{"compound": "CuMnBiSe3(010) slab", "space_group": "P21/m", "system": "5.9 Å film", "method": "DFT (PBEsol)", "remark": "not the ground state", "electron affinity (EA) [eV]": 4.31}
{"compound": "Zr2Sn3S3Se7", "space_group": "Cm", "system": "nanosheet, 2 layers", "method": "BEEF-vdW", "remark": "doubtful", "electron affinity (EA) [eV]": 6.18}
{"compound": "Na2CN2(010) slab", "space_group": "C2/m", "system": "9.9 Å film", "method": "HISS", "electron affinity (EA) [eV]": 1.08}
{"compound": "Si(110) slab", "space_group": "Ia-3", "system": "4.7 Å film, hydrogen-capped", "method": "DFT-LDA", "electron affinity (EA) [eV]": 3.18}